Calculated properties

compound	symmetry	case	theory	calculated minimum direct band gap [eV]
SnSi2O6	C222	under uniaxial strain of +1% in the [010] direction	HSE06@PBE	5.135
stannite-type CuZn2InSe4	-	-	r²SCAN+D3(BJ)	0.577
Ba2AlTaO6	Fm-3m	-	DFT-PBEsol	3.538
Ag2TaNbO6	Cm	-	HSE06@PBE	3.658